Calculated properties

TiTa (space group P4/mmm) was studied in HSE, where its theoretical E_gap equals 0.00 eV.

ordered Mg0.2Zn0.8O (space group R-3m) was studied in mBEEF, where its conduction-band effective mass equals 0.25 m_0.